rev-vdW-DF2 run on solid Cr(C9H14Si)2 (C9H14Si has SMILES C[Si](C)(C)c1ccccc1), molecular crystal, space group P212121, 4 formula units per primitive cell finished: average length of the Cr–C bonds = 2.144 Å, closest intermolecular C···H contact = 2.60 Å, min. intermol. C-C dist. = 3.38 Å, min. intermol. H-H dist. = 2.32 Å